| Crystal | System | Method | Remark | Initial-state chemical shift of the O 1s binding energy from its mean in the defect-free film [eV] | O 1s BE shift (initial state only, same atom, defective minus pristine) [eV] |
|---|---|---|---|---|---|
| amorphous InGaZnO4 | O atom (bonded to 1 In, 1 Ga and 2 Zn; 3.88 Å from the defect) at an O vacancy (charge +2; the missing O was bonded to 1 In, 1 Ga and 1 Zn; nearest metals In at 2.1 Å, Ga at 2.3 Å, Zn at 2.4 Å, In at 3.0 Å and In at 3.4 Å) | DFT (r2SCAN) | not checked against measurements; a learned potential made the glass; without the cell's charged background, about 0.2 eV higher per unit of positive charge; with the core hole its sign may differ | 0.04 | 0.13 |